First-principles data

With GW (G0W0 from PBE), we obtain for trigonal ordered CuIn0.5Al0.5O2 (P-3m1, No. 164) a calculated smallest direct gap of 2.371 eV.